Computed values

When Cr2AlGaS6 (#8) is calculated with LDA, the maximum local spin moment is 3.123 μ_B.
We ran GAM on Cs2KMoBrF5 (I4mm) (-3% biaxial strain in the (001) plane) and found that its maximum local spin moment is 2.630 μ_B, its strain energy is 3.600 meV per atom and its mean in-plane normal stress in the tension-positive convention is -0.613 GPa.
We ran mBEEF on MgRhF6 (#148) and found that its maximum local spin moment is 0.737 μ_B.
We ran PBEsol+SOC on In2CrN3 (#12) and found that its maximum local spin moment is 2.830 μ_B and its maximum absolute site-resolved orbital moment m_orb is 0.037 μ_B.
When spinel Ni2GeO4 (under 12 GPa) is calculated with HSE12s, the maximum local spin moment is 1.780 μ_B. Experimentally, Ni2GeO4 (cubic, Fd-3m) at ambient pressure has an ordered moment of 2.2 μB (for Ni, 4.2 K).
We ran rVV10 on MoWOF8 (#8) (remark: doubtful: two programs disagree under rVV10) and found that its maximum local spin moment is 0.904 μ_B.
We ran r2SCAN on Ba2CoGe (Cm) (remark: doubtful) and found that its maximum local spin moment is 1.823 μ_B.
We ran BEEF-vdW on CdMoF6 (R-3) (on the lattice of ZnMoF6) and found that its maximum local spin moment is 1.707 μ_B.
We ran r²SCAN+SOC on CsFeF6 (#166) (constrained to the CsOsF6 lattice) and found that its maximum local spin moment is 2.485 μ_B and its maximum absolute site-resolved orbital moment m_orb is 0.002 μ_B.
We ran HISS on Mo2O2IBr3 (#1) (remark: doubtful) and found that its maximum local spin moment is 1.129 μ_B.
When CaInCrF6 (#149) (constrained to the CaInVF6 lattice) is calculated with LDA, the maximum local spin moment is 2.704 μ_B.
When CsErS2 (#166) (-2.4% (0001) biaxial strain) is calculated with PBEsol+SOC, the maximum local spin moment is 2.620 μ_B and the maximum absolute site-resolved orbital moment m_orb is 4.078 μ_B.